Within r²SCAN+rVV10, the etch step (*N)2(*NH)SiH + H2O(g) → (*N)2SiH(OH)···*NH2 (H2O adding across the Si-N back bond (to *NH)) on β-Si3N4(0001) with surface Si-H and NH densities of 6.0 and 6.0 nm⁻² (1.50 nm² cell) (remark: charges from the smooth valence density) is found to have a Bader charge of the reacting Si atom at the transition state of 3.02 e, a Bader charge of the reacting N atom at the transition state of -1.85 e, a Bader charge of the reacting O atom at the transition state of -1.40 e and a Bader charge of the reacting H atom at the transition state of 0.58 e.